| Crystal | Space group | Method | Result |
|---|---|---|---|
| NaBaCeCl6 | No. 163 | r2SCAN+U | electron density of states mass 30 m_e; effective density of conduction states at 300 K 4.1e+21 per cm³; distance to the next conduction band of its spin 0.00 eV; distance to the conduction bottom of the other spin 0.85 eV; hole density of states mass 26 m_e; effective density of valence states at 300 K 3.3e+21 per cm³ |
| AgGaI4 | No. 82 | r2SCAN+rVV10 | electron density of states mass 2.5 m_e; effective density of conduction states at 300 K 9.9e+19 per cm³; distance to the next conduction band 1.39 eV; hole mass 1.4 m_e; hole density of states mass 3.3 m_e; effective density of valence states at 300 K 1.5e+20 per cm³ |
| CaAl2Si2O8 | No. 4 | r²SCAN | electron density of states mass 0.51 m_e; effective density of conduction states at 300 K 9.1e+18 per cm³; distance to the next conduction band 1.45 eV; hole mass 5.7 m_e; hole density of states mass 5.4 m_e; effective density of valence states at 300 K 3.2e+20 per cm³ |
| Tl2ZrSe3 | No. 11 | r2SCAN+rVV10 | electron density of states mass 2.4 m_e; effective density of conduction states at 300 K 9.4e+19 per cm³; distance to the next conduction band 0.16 eV; hole mass 0.33 m_e; hole density of states mass 0.46 m_e; effective density of valence states at 300 K 7.8e+18 per cm³ |